Simulation summary

A (100)-oriented film of Ta3W2Mo (thickness t ≈ 8 Å (ordered-cell indices), Ru substitution at the outermost W sites) was studied in HSE06, where its DOS near EF (about ±0.2 eV) equals 0.681 states/eV per atom.
Within r2SCAN+D3(BJ), the (11-20) surface of AlB2 (space group P6/mmm) (9.0 Å film) is found to have a DOS near EF (about ±0.2 eV) of 0.196 states/eV per atom.
Within LDA, a (110)-oriented surface of Ni5Ga4Al (space group #123) (6.1 Å thick) is found to have a DOS near EF (about ±0.2 eV) of 0.602 states/eV per atom.
Within r2SCAN, a (110)-oriented film of PdCu4Zn5 (t ≈ 8 Å, outermost Zn atoms replaced with Cd) (remark: doubtful) is found to have a DOS near EF (about ±0.2 eV) of 0.364 states/eV per atom.
A (10-10)-oriented surface of ScIrSn (space group #189) (6.5 Å thick) was studied in PBEsol, where its DOS near EF (about ±0.2 eV) equals 0.729 states/eV per atom.
Within PBEsol, a (100)-oriented surface of Ti3Ag (space group #129) (8.6 Å thick) is found to have a DOS near EF (about ±0.2 eV) of 1.176 states/eV per atom.
A (100)-oriented surface of Ag7Al (space group #139) (10.1 Å thick) was studied in HSEsol (remark: doubtful), where its DOS near EF (about ±0.2 eV) equals 0.301 states/eV per atom.
Within HSE06, a (110)-oriented film of MgYPt2 (t ≈ 7 Å, outermost Mg atoms replaced with Cd) is found to have a DOS near EF (about ±0.2 eV) of 0.218 states/eV per atom.
A (100) film of Hf2Co2In (about 7 Å thick (on the ordered crystal's own axes), with Ir for the outermost Co) was studied in LDA, where its DOS near EF (about ±0.2 eV) equals 0.766 states/eV per atom.
Within PBEsol, a (100)-oriented film of La2IrGe (thickness t ≈ 11 Å (ordered-cell indices), Sc substitution at the outermost La sites) is found to have a DOS near EF (about ±0.2 eV) of 1.097 states/eV per atom.
Within BEEF-vdW, a (010)-oriented surface of HfZrCoSi2 (space group #12) (3.8 Å thick) is found to have a DOS near EF (about ±0.2 eV) of 1.062 states/eV per atom.
Within r2SCAN, a (110)-oriented surface of Mn2AlSi (space group #123) (6.1 Å thick) is found to have a DOS near EF (about ±0.2 eV) of 0.543 states/eV per atom, a spin polarization P close to the Fermi level of -23.24 % and a largest on-site spin moment of 3.367 μ_B.